{"formula": "Cu2FeGa3O7", "sg": "R3m, rhombohedral", "xc": "r2SCAN+U+rVV10", "mass per unit volume [g cm⁻³]": 5.91, "energy above the convex hull of competing phases [meV/atom]": 80}